First-principles data

A15 Mo3Al [Pm-3n]
functional: AM05
ΔEf: -0.2 eV per atom

elpasolite caesium sodium bismuth chloride
functional: rev-vdW-DF2
ΔEf: -1.8 eV per atom